Calculated properties

crystal & symmetry & functional & result & observed \\
\hline
tetragonal Li$_{3}$YBi$_{2}$ & I$\bar{4}$2d, No. 122 & DFT-HSE06 & calculated band gap 1.6 eV & - \\
tetragonal Cs$_{7}$Fe$_{2}$F$_{11}$ & I4/mmm, No. 139 & r²SCAN+U & largest atomic moment 3.45 μB; magnetisation 0.00 T; lead of parallel spins over the best other order -6 meV per magnetic atom & - \\
YbCrTeO6 & P21212 & r²SCAN+U & volume 12 Å³ per atom & - \\
orthorhombic LiNbO$_{3}$ & Cmcm, No. 63 & r²SCAN+rVV10 & density 4.29 g/cm³; energy above competing phases 51 meV/atom; cohesive energy 6.17 eV/atom & LiNbO3 (R3c): density 4.64 g/cm³ (298 K) \\
TaOCl2 & Pmmn & DFT-HSE06 & calculated least direct gap 1.90 eV & - \\
rubidium vanadium jarosite (RbV$_{3}$(SO$_{4}$)$_{2}$(OH)$_{6}$) & - & r²SCAN+U & calculated band gap 1.5 eV & - \\
rhombohedral LuAsO$_{3}$ & R3c, No. 161 & DFT-HSE06 & volume 13 Å³ per atom & - \\
monoclinic K$_{2}$Ni(CO$_{3}$)$_{2}$ & C2/m, No. 12 & DFT-PBE & density 2.44 g/cm³; energy above competing phases -43 meV/atom; cohesive energy 5.26 eV/atom & - \\